crystal & symmetry & observed & method & result \\
\hline
NbBi$_{24}$Sb$_{7}$Te$_{48}$ & P1, #1 & - & r2SCAN+rVV10 & density 7.05 g/cm³; energy above competing phases 66 meV/atom; cohesive energy 2.78 eV/atom \\
ZnNi$_{3}$Si$_{2}$ & P1, #1 & - & r2SCAN & density 7.30 g/cm³; energy above competing phases 16 meV/atom; cohesive energy 4.56 eV/atom; states at Fermi level 0.32 per eV per atom \\
Zr$_{3}$MgC$_{2}$ & P6$_{3}$/mmc, #194 & - & r2SCAN & density 5.18 g/cm³; energy above competing phases 21 meV/atom; cohesive energy 6.38 eV/atom; states at Fermi level 0.46 per eV per atom \\
PtNd$_{2}$O$_{4}$ & I4/mmm, #139 & - & r2SCAN & density 9.07 g/cm³; energy above competing phases 84 meV/atom \\
A15 Nb3Sn & Pm-3n & density = 8.92 g/cm³ (Cr3Si type, from X-ray cell, X-ray density) & r2SCAN+rVV10 & density 8.92 g/cm³; energy above competing phases -71 meV/atom; cohesive energy 6.20 eV/atom; states at Fermi level 1.37 per eV per atom \\
ZrPbO$_{4}$ & I4$_{1}$/a, #88 & - & r2SCAN+rVV10 & density 8.32 g/cm³; energy above competing phases 38 meV/atom; cohesive energy 5.79 eV/atom \\
double perovskite TaInCa$_{2}$O$_{6}$ & - & - & r2SCAN & density 6.28 g/cm³; energy above competing phases -12 meV/atom; cohesive energy 6.14 eV/atom \\
Mg$_{6}$SrSi$_{2}$ & P4/mmm, #123 & - & r2SCAN & density 2.36 g/cm³; energy above competing phases 35 meV/atom; cohesive energy 2.57 eV/atom; states at Fermi level 0.31 per eV per atom \\
AlMgLi$_{4}$ & P3m1, #156 & - & r2SCAN+rVV10 & density 1.19 g/cm³; energy above competing phases 17 meV/atom; cohesive energy 2.09 eV/atom; states at Fermi level 0.37 per eV per atom \\
GaY$_{2}$Te & Cmcm, #63 & - & r2SCAN+rVV10 & density 5.94 g/cm³; energy above competing phases 3 meV/atom; cohesive energy 4.76 eV/atom; states at Fermi level 0.59 per eV per atom \\
V$_{24}$PbSr$_{11}$O$_{72}$ & Pm, #6 & - & r2SCAN & density 4.36 g/cm³; energy above competing phases 1 meV/atom; cohesive energy 5.92 eV/atom \\
Ga$_{2}$SiTe & I-42d, #122 & - & r2SCAN+rVV10 & density 4.81 g/cm³; energy above competing phases 28 meV/atom; cohesive energy 3.53 eV/atom \\
Lu3SiC & Cmcm & - & r2SCAN & density 9.46 g/cm³; energy above competing phases 10 meV/atom; cohesive energy 5.70 eV/atom; states at Fermi level 0.38 per eV per atom \\
Ca$_{2}$SeI$_{2}$ & R-3m, #166 & - & rev-vdW-DF2 & density 4.09 g/cm³; energy above competing phases 12 meV/atom \\
Ga$_{11}$ZnHf$_{4}$ & P4mm, #99 & - & r2SCAN & density 9.64 g/cm³; energy above competing phases 12 meV/atom; cohesive energy 4.06 eV/atom; states at Fermi level 0.21 per eV per atom \\
AgGe$_{3}$Te$_{4}$ & Pm-3m, #221 & - & r2SCAN+rVV10 & density 6.76 g/cm³; energy above competing phases 44 meV/atom; cohesive energy 3.18 eV/atom; states at Fermi level 0.30 per eV per atom \\